DFT results

At the LDA on r2SCAN+rVV10 geometries level, the 4-cation-layer free-standing (001) slab of α-PbO$_2$-structured SnO$_2$ (Pbcn) (indexed with a = 4.7 Å, b = 5.7 Å, c = 5.2 Å, no adsorbates) (remark: not checked against measurements) shows a parent-crystal energy referenced to the bulk P42/mnm rutile phase of 36.8 meV per cation.
At the HSE06 on r2SCAN+rVV10 geometries level, the 2-cation-layer free-standing (100) slab of α-PbO$_2$-structured TiO$_2$ (Pbcn) (indexed with a = 4.5 Å, b = 5.5 Å, c = 4.9 Å, no adsorbates) (remark: not checked against measurements; these methods wrongly put other TiO2 phases below rutile) shows a parent-crystal energy referenced to the bulk P42/mnm rutile phase of -6.7 meV per cation.